Calculated properties

ordered HgSe0.5Te0.5 (No. 160), at a pressure of 6 GPa by DFT (PBEsol) => cell volume per atom 29 Å3/atom
Hf2Zr3O10 (I4/mmm), -1.5% biaxial strain in the (001) plane by DFT (PBE) => cell volume per atom 11 Å3/atom